{"compound": "O interstitial near the o-Hf0.5Zr0.5O2(100)/a-SiO2 interface", "system": "0.5 Å into the amorphous SiO2 from interface 2, bonded to 1 O + 1 Zr at charge 0, bonded to 1 Hf + 1 Si + 1 Zr at charge -2", "method": "HISS", "remark": "one site in one model; a metastable level in HSE06; the defect moves or rebonds away from this site; the same calculation in HSE06 missed its lab check", "transition level above valence band of orthorhombic Hf0.5Zr0.5O2 (0/-1) [eV]": 2.18, "transition level above valence band of orthorhombic Hf0.5Zr0.5O2 (-1/-2) [eV]": 2.26}